Simulation summary

crystal, case, method, remark, result
clean rutile-TiO₂(110) slab, "surface Ti atom (bonded to 5 O, and to O of the adsorbate; 1.0 Å below the adsorbate-free surface's top heavy atom) beside the adsorbed product of the step MeOH → OMe* + H* (MeOH dissociates at a bond to H), at a coverage of 0.87/nm²", HSE06 ΔSCF on r2SCAN+rVV10 geometries, "its calibration, in a metal, may not carry over; the product may have lower forms; less sure, as electrons probably drifted into a level that the hole pulls down; less sure for a transition metal in a compound", "Ti 2p3/2 BE (vs. E_vac of the adsorbate-free surface, one-point calibration to experiment) 464.10 eV"
bare TiN(100), "surface Ti atom (bonded to 5 N, and to C of the adsorbate; 0.1 Å below the adsorbate-free surface's top heavy atom; one of 4 alike) beside reacted CF (split into C (on N and Ti) and F (on Ti)), coverage 0.86 per nm²", r2SCAN ΔSCF on r2SCAN+rVV10 geometries, "its lab check passed, but had no case like this; its calibration, in a metal, may not carry over; other products may be lower", "binding energy of the Ti 2p3/2 photoemission line (zero at the Fermi level, calibrated using one measured line) 454.89 eV"